PBEsol ΔSCF on r2SCAN+rVV10 geometries gives a surface Zn atom (bonded to 4 O; 1.4 Å below the adsorbate-free surface's top heavy atom) beside intact adsorbed SiMe3(NMe2) on hydroxylated wurtzite ZnO(0001) surface with 5.6 OH per nm² in bridge sites (coverage 0.92 per nm²) (remark: its lab check passed, but had no case like this; the slab has an unscreened polarization field; the slab's own field lowers the top's lines by roughly 0.2 eV against the substrate's; a bond of the surface opens) a core-level Zn 2p3/2 binding-energy shift (relative to the substrate's own line) of 0.53 eV.